DFT results

Formula, Space group, Functional, Atomic volume [A^3/atom]
rhombohedral ordered CdSe0.6Te0.4, R3m, r2SCAN, 31.3